DFT results

Q: What does DFT-r2SCAN give for AgAu4 in I4/m?
A: The real part of the dielectric function at 633 nm is -13 and the imaginary part of the relative permittivity at 633 nm is 2.1.

Q: What does DFT-r2SCAN give for Al3 Au1 Zr3 in Cmcm?
A: The real part of the dielectric function at 633 nm is 0.02 and the imaginary part of the relative permittivity at 633 nm is 15.

Q: What does DFT-r2SCAN give for La2RhIn in Pnma?
A: The real part of the dielectric function at 633 nm is 1.9 and the imaginary part of the relative permittivity at 633 nm is 16.

Q: What does DFT-r2SCAN give for Cu1 Ge3 Sc3 in C2/m?
A: The real part of the dielectric function at 633 nm is 7.2 and the imaginary part of the relative permittivity at 633 nm is 18.